{"compound": "the reaction CH3CH2CH3* → CH3CH2CH2* + H* on Ni/Si-terminated NiSi(010) (axes b < a < c)", "method": "optB88-vdW//rev-vdW-DF2", "remark": "not checked against measurements", "reaction energy with each species adsorbed separately [eV]": -0.52}
{"compound": "ReF4⁻ formation by electron attachment to gas-phase ReF5 with loss of a neutral fluorine atom", "method": "r2SCAN-D4//ωB97X-D3(BJ)", "remark": "not checked against measurements; a ground state's spin is unsure", "Eth (thermochemical, 0 K) [eV]": 1.40}
{"compound": "AlN(10-10), with one NH2 on each top Al and one H on each top N", "system": "reaction N-AlMeCl* + H → N-AlCl(CH2)* + H2 (hydrogen abstraction by a radical; following N-H* + AlMe2Cl → N-AlMeCl* + CH4; the grafted Al is bonded to one N and one NH2 of the surface), 0.93 nm² cell", "method": "HSE06-D3(BJ)//r2SCAN+rVV10", "remark": "not checked against measurements; no other adsorption site was searched", "reactant adsorption energy (negative if bound) [eV]": -0.04}
{"compound": "clean Si-Co-Si trilayer-terminated CoSi2(111)", "system": "Cl atom (bonded to Si and Co of the surface; one of 2 alike) of reacted SOCl2 (split into OS (on Co and Si) and 2 × Cl (on Co and Si)), at a coverage of 0.91/nm²", "method": "PBEsol ΔSCF on r2SCAN+rVV10 geometries", "remark": "not checked against measurements; other products may be lower", "chemical shift of the chlorine 2p3/2 binding energy relative to chlorine bonded to sulfur in SOCl2 vapour, corrected by adding the work function of the adsorbate-free surface [eV]": -2.41}
{"compound": "gaseous TeCl", "method": "PBE0-D3(BJ)", "remark": "spin-orbit coupling is treated only roughly", "Te-Cl bond length (central atom to ligand) [Å]": 2.310, "IAO net atomic charge on the central tellurium atom [e]": 0.27, "q_Bader(Te), central atom [e]": 0.44}
{"compound": "gas-phase reaction Mo(MeCp)(CO)2(NO) + NH3 → Mo(NH2)(CO)2(NO) + MeCpH", "method": "transition-state theory on PBE0-D3(BJ)", "remark": "not checked against measurements; the saddle lies below the separated products; the barrier from the reactants' complex may be much higher", "decadic logarithm of the rate per molecule (s⁻¹) at T = 200 °C with 100 Pa of the co-reactant": -13.5, "decadic logarithm of the rate per molecule (s⁻¹) at T = 300 °C with 100 Pa of the co-reactant": -10.8, "decadic logarithm of the rate per molecule (s⁻¹) at T = 400 °C with 100 Pa of the co-reactant": -8.8}
{"compound": "amorphous HfO2 surface with an OH density of 6.7 nm⁻²", "system": "reaction O-[C4H12NSi]* + HfI4 → O-HfI3* + [C4H12NSi]I at a full inhibitor layer of bis(dimethylamino)dimethylsilane (bound by SiMe2(NMe2)2 + H* → SiC4H12N* + C2H7N; 1.7 per nm²), 1.19 nm² surface unit cell", "method": "rev-vdW-DF2//r2SCAN+rVV10", "remark": "not checked against measurements; an unconfirmed saddle; one patch of a glass that a learned potential made", "energy of the transition state with respect to the separated reactants [eV]": 1.37, "activation energy from the adsorbed state [eV]": 1.88}
{"compound": "aqueous Si(OH)2F-OSiH3 + OH⁻ reaction (Si–O cleavage, SiO2 cluster model)", "system": "explicit solvation by 2 further H2O, 1 mol dm⁻³ etchant, by an associative mechanism", "method": "DLPNO-CCSD(T)/CBS//B3LYP-D4 plus ωB97M-V/SMD solvation", "remark": "this method missed its lab check", "ΔG‡(25 °C, largest rise from reactants or any earlier minimum) [kJ mol⁻¹]": 61.7, "log10 of the Eyring rate constant per bond (s⁻¹) at 25 °C and 1 M etchant": 2.0}
{"compound": "single gas-phase pair of neutral Sb and Hg atoms", "system": "most stable electronic state found, E = 0 for the dissociated atoms", "method": "scalar-relativistic Hartree-Fock", "remark": "not checked against measurements", "interaction energy ΔE_int at 0.4 Å [eV]": 8805.1, "interaction energy ΔE_int at 0.45 Å [eV]": 6160.7, "interaction energy ΔE_int at 0.5 Å [eV]": 4468.3, "interaction energy ΔE_int at 0.6 Å [eV]": 2520.5, "interaction energy ΔE_int at 0.7 Å [eV]": 1467.1, "interaction energy ΔE_int at 0.8 Å [eV]": 880.3}
{"compound": "amorphous indium-gallium oxide (1:1 In:Ga)", "system": "H atom (neighbours Ga at 1.61 Å (which has 3 O), In at 2.32 Å (5 O), In at 2.34 Å (4 O); nearest O at 2.71 and 2.82 Å) at an O vacancy holding two H (charge 0; as two H on metals; the missing O was bonded to 2 In and 1 Ga; nearest metals Ga at 1.9 Å, In at 2.1 Å, In at 2.2 Å, Ga at 3.6 Å and In at 3.7 Å)", "method": "LAK on r2SCAN geometries", "remark": "such values missed their lab check, which had only other elements; a learned potential made the glass", "²H quadrupole coupling constant C_Q [MHz]": 0.074, "electric-field-gradient (EFG) asymmetry η": 0.22}
{"compound": "amorphous gallium-zinc oxide (1:5 Ga:Zn)", "system": "Zn atom (neighbours O at 1.96, 2.01 and 2.06 Å; nearest metal Zn at 2.77 Å; 3.25 Å from the defect) with the most spin in its sphere at an O vacancy holding one H (charge 0; as H on metal; the missing O was bonded to 4 Zn; nearest metals Zn at 1.8 Å, Zn at 1.8 Å, Zn at 2.2 Å, Zn at 2.7 Å and Zn at 3.3 Å)", "method": "LAK on r2SCAN geometries", "remark": "a learned potential made the glass; it may ionize in a larger cell; this form is never the stable one in HSE06", "s-like net spin within the atom's PAW radius [electrons]": 0.088, "p-projected spin density integrated over the atomic PAW sphere [electrons]": 0.063, "l = 2 spin population in the atom's PAW augmentation sphere [electrons]": 0.002}
{"compound": "a-InGaZnO4 (cooling rate 270 K/ps)", "system": "Ga atom (bonded to 4 O; 3.09 Å from the defect) at interstitial H (charge -1; as H on metal; nearest metals Ga at 1.7 Å, In at 2.0 Å, In at 2.7 Å, Ga at 3.1 Å and Ga at 3.1 Å)", "method": "LAK on r2SCAN geometries", "remark": "such values missed their lab check; a learned potential made the glass; usually not the lowest form at this charge", "⁷¹Ga quadrupole coupling C_Q (eQV_zz/h) [MHz]": 14.9}
{"compound": "Al(CH3)3I dissociation into Al(CH3)2I and CH3 on the Al-terminated (110) surface of γ-TiAl", "method": "RPBE//rev-vdW-DF2", "remark": "only an estimate, as no saddle converged; a reactant or product has no intact minimum; further bonds break past the saddle", "activation barrier relative to the adsorbed reactant [eV]": 0.40}
{"compound": "bcc W(110) roughened by a two-layer-high mound of about one monolayer of its own atoms", "system": "lateral cell area of 114 Å²", "method": "LAK + Boltzmann transport", "remark": "the same calculation in r2SCAN missed its lab check", "1 − p, with p the Fuchs specularity parameter (0 for specular reflection)": 0.654, "⟨Δρ·d⟩ per surface, average over current directions, thick film [μΩ cm nm]": 10.67, "surface-scattering contribution to the resistivity–thickness product per surface, thick-film limit, current along [001] [μΩ cm nm]": 14.40, "surface-scattering contribution to the resistivity–thickness product per surface, thick-film limit, current along [1-10] [μΩ cm nm]": 6.92}
{"compound": "theta-Al2O3", "system": "point defect V_Al, charge +1, spin 1, on the Al site with 4 O at a mean 1.77 Å, about C1 symmetry, nucleus: O with 4 Al at 1.80 to 2.04 Å, 2.63 Å from the atom with the most spin", "method": "HSE06", "remark": "the state is in doubt", "Fermi contact hyperfine coupling a_iso of ¹⁷O [MHz]": -3.42, "oxygen-17 anisotropic hyperfine constant b, defined by A∥ = a + 2b [MHz]": -2.81, "¹⁷O quadrupole coupling constant [MHz]": -0.96, "EFG asymmetry (Vxx − Vyy)/Vzz": 0.59, "atomic spin population (Voronoi partitioning) [electrons]": 0.029, "spin-up minus spin-down s occupation in the atom's PAW sphere [electrons]": 0.001}
{"compound": "Ga2O3", "space_group": "C2/m", "system": "β-gallia-type structure, axes b < c < a, β = 104°, in biaxial tension in (010), equal strains in the plane, free along its normal", "method": "r²SCAN", "remark": "past the first instability in r2SCAN", "length of the most stretched Ga–O bond at 8% biaxial strain [Å]": 2.256, "length of the most stretched Ga–O bond at 8.5% biaxial strain [Å]": 2.351, "length of the most stretched Ga–O bond at 9% biaxial strain [Å]": 2.432, "length of the most stretched Ga–O bond at 10% biaxial strain [Å]": 2.609, "length of the most stretched Ga–O bond at 11% biaxial strain [Å]": 2.780, "length of the most stretched Ga–O bond at 12% biaxial strain [Å]": 2.882}